First-principles data

## calcium magnesium silicide (CaMgSi) (space group P4/nmm)
r²SCAN results
incompressibility: 52 GPa

## Hg3S2Se (space group Cmc21)
SevenNet-l3i5 (machine-learned potential) results
incompressibility: 47 GPa

## Al5As3Sb2 (space group Imm2)
PET-MAD-S 1.6 (machine-learned potential) results
incompressibility: 60 GPa

## KScIn2Br6 (space group R3)
PET-OMat-S (machine-learned potential) results
incompressibility: 12 GPa

## AgIn2 (space group Fm-3m)
r²SCAN results
incompressibility: 55 GPa

## Li2BeSiSe4 (space group I-4)
PET-OMAD-S (machine-learned potential) results
incompressibility: 42 GPa

## RbKPtH2 (space group R3m)
MACE-MPA-0+D3(BJ) (machine-learned potential) results
incompressibility: 20 GPa

## InGaSe2 (space group C2/c)
MACE-MPA-0 (machine-learned potential) results
incompressibility: 17 GPa

## Y2ScZrP4 (space group P2/m)
PET-OMAD-S (machine-learned potential) results
incompressibility: 104 GPa

## Mg4AuIn (space group I422)
PET-OMat-S (machine-learned potential) results
incompressibility: 50 GPa

## AgPdP (space group F-43m)
PBEsol results
incompressibility: 138 GPa

## K6OTe2 (space group P-3m1)
PET-OMat-S (machine-learned potential) results
incompressibility: 16 GPa

## VRh4 (space group I4/m)
PBEsol results
incompressibility: 284 GPa

## CrSn2 (space group I4/mmm)
LDA results
incompressibility: 118 GPa

## Mg5TiAl2 (space group C222)
MACE-MPA-0 (machine-learned potential) results
incompressibility: 55 GPa

## Hf3InN (space group Pm-3m)
PBEsol results
incompressibility: 158 GPa